1. Nb2TaCN2 (space group Amm2): revTPSS DOS within ~0.4 eV of EF 0.443 states/eV per atom
2. NaLiTaNbO6 (space group R3): MACE-MPA-0 (machine-learned potential) C44 47.60 GPa, maximum phonon frequency at Γ (simulation cell) 896.1 cm⁻¹, ΔH_mix relative to NaLiTa2O6 (R3) and NaLiNb2O6 (R3) -0.748 meV/atom, VRH Poisson's ratio 0.259, polycrystalline longitudinal sound velocity 5.561 km/s, speed of sound (shear waves, polycrystal) 3.173 km/s
3. InVC2 (space group R3m), (11-20) facet, t_film = 5.1 Å: PET-OMat-S (machine-learned potential) γ_surf 1.43 J/m2
4. Sb4Se3Te3 (space group Pm), 2D sheet, layer count 1: HSE06@PBE (remark: doubtful) ionization potential 5.03 eV
5. BaIrAgIn2 (space group I4mm), Zn substituting for Ag, 1 in 5: TPSS DOS within ~0.4 eV of EF 0.600 states/eV per atom
6. zinc chromite (ZnCr2O4) (space group I41/amd), nitrogen atom occupying an oxygen lattice site (NO), 1-in-16 replacement: DFT (PBE) calculated largest energy gap near the Fermi level 0.957 eV, calculated energy gap between occupied and unoccupied states 0.120 eV
7. K2MgH4 (space group I4/mmm), europium atom occupying a potassium lattice site (EuK), +3.6% biaxial strain in the (001) plane, 1/18 doping: DFT (r2SCAN) calculated largest energy gap near the Fermi level 2.661 eV, calculated energy gap between occupied and unoccupied states 0.000 eV
8. Mo2V2SeTe7 (space group P3m1), neutral tellurium vacancy (Vac_{Te}) (site 6 of 7), 36-site supercell, all Δμ = 0 relative to the elemental phases: rVV10 formation energy 0.74 eV